DFT results

Formula & Symmetry & Method & Result \\
\hline
Ni15ZnGe4 & P4/mmm & r²SCAN & number of electrons in occupied 3d states per Ni atom 8.9; nickel 3d band centre (filled states only, Fermi level at zero) -2.00 eV; number of electrons in occupied 3d states per Zn atom 10; zinc 3d band centre (filled states only, Fermi level at zero) -7.18 eV; number of electrons in occupied 4s states per Ge atom 1.5; germanium 4s band centre (filled states only, Fermi level at zero) -9.78 eV \\
BaNi5 intermetallic & P6/mmm & r²SCAN & number of electrons in occupied 5p states per Ba atom 5.9; barium 5p band centre (filled states only, Fermi level at zero) -12.76 eV; number of electrons in occupied 3d states per Ni atom 8.9; nickel 3d band centre (filled states only, Fermi level at zero) -1.73 eV \\
zirconium gold boride (ZrAuB) & Cmcm & r²SCAN & number of electrons in occupied 4d states per Zr atom 3.0; zirconium 4d band centre (filled states only, Fermi level at zero) -2.89 eV; number of electrons in occupied 5d states per Au atom 9.6; gold 5d band centre (filled states only, Fermi level at zero) -5.16 eV; number of electrons in occupied 2p states per B atom 2.6; boron 2p band centre (filled states only, Fermi level at zero) -3.95 eV \\
Ti4ZnGa11 intermetallic & P4mm & r²SCAN & number of electrons in occupied 4p states per Ga atom 2.2; gallium 4p band centre (filled states only, Fermi level at zero) -4.22 eV \\
iridium nickel germanide (Ir2NiGe) & Fmmm & r²SCAN & number of electrons in occupied 5d states per Ir atom 8.0; iridium 5d band centre (filled states only, Fermi level at zero) -3.21 eV; number of electrons in occupied 3d states per Ni atom 8.8; nickel 3d band centre (filled states only, Fermi level at zero) -2.08 eV; number of electrons in occupied 4s states per Ge atom 1.4; germanium 4s band centre (filled states only, Fermi level at zero) -10.04 eV \\
lutetium plutonium oxide (LuPu2O4) & Fd-3m & r2SCAN+U & number of electrons in occupied 5f states per Pu atom 5.4; plutonium 5f band centre (filled states only, Fermi level at zero) -1.29 eV; number of electrons in occupied 2p states per O atom 4.8; oxygen 2p band centre (filled states only, Fermi level at zero) -5.24 eV \\
Ca3Nb4O12F2 & R-3m & r²SCAN & number of electrons in occupied 4d states per Nb atom 2.5; Nb 4d-band center vs. VBM (occupied states) -3.77 eV; number of electrons in occupied 2p states per O atom 4.9; O 2p-band center vs. VBM (occupied states) -2.30 eV; number of electrons in occupied 2p states per F atom 5.8; F 2p-band center vs. VBM (occupied states) -3.74 eV \\
La2SbSe5 & Pbam & r2SCAN+rVV10 & number of electrons in occupied 4p states per Se atom 4.5; selenium 4p band centre (filled states only, Fermi level at zero) -2.73 eV \\
ZrPd5Au2 & Pbam & r²SCAN & number of electrons in occupied 4d states per Zr atom 2.8; zirconium 4d band centre (filled states only, Fermi level at zero) -3.49 eV; number of electrons in occupied 4d states per Pd atom 9.3; palladium 4d band centre (filled states only, Fermi level at zero) -2.77 eV; number of electrons in occupied 5d states per Au atom 9.6; gold 5d band centre (filled states only, Fermi level at zero) -4.77 eV \\
cesium potassium gold hydride (CsK3Au2H6) & P-3m1 & r²SCAN & number of electrons in occupied 1s states per H atom 1.4; H 1s-band center vs. VBM (occupied states) -2.71 eV \\
BaIr4In6 intermetallic & I-42m & r²SCAN & number of electrons in occupied 5p states per Ba atom 5.9; barium 5p band centre (filled states only, Fermi level at zero) -13.30 eV; number of electrons in occupied 5d states per Ir atom 8.2; iridium 5d band centre (filled states only, Fermi level at zero) -2.20 eV; number of electrons in occupied 5s states per In atom 1.3; indium 5s band centre (filled states only, Fermi level at zero) -5.29 eV \\
indium tin selenide (InSn2Se4) & I-42d & r2SCAN+rVV10 & number of electrons in occupied 4p states per Se atom 4.5; selenium 4p band centre (filled states only, Fermi level at zero) -3.07 eV \\
Pb2ReF8 & P-1 & r2SCAN+rVV10 & number of electrons in occupied 2p states per F atom 5.6; F 2p-band center vs. VBM (occupied states) -4.96 eV \\
C10H7Br3N2O & P-1 & r2SCAN+rVV10 & number of electrons in occupied 2p states per N atom 2.9; N 2p-band center vs. VBM (occupied states) -4.87 eV; number of electrons in occupied 4p states per Br atom 5.1; Br 4p-band center vs. VBM (occupied states) -1.88 eV \\
praseodymium ruthenium germanide (Pr3Ru2Ge2) & Pbcm & r²SCAN & number of electrons in occupied 4p states per Ge atom 2.9; germanium 4p band centre (filled states only, Fermi level at zero) -2.53 eV \\
ZrAgZn2 intermetallic & Cmcm & r²SCAN & number of electrons in occupied 4d states per Zr atom 3.5; zirconium 4d band centre (filled states only, Fermi level at zero) -1.59 eV; number of electrons in occupied 4d states per Ag atom 9.7; silver 4d band centre (filled states only, Fermi level at zero) -5.31 eV; number of electrons in occupied 3d states per Zn atom 10; zinc 3d band centre (filled states only, Fermi level at zero) -7.29 eV \\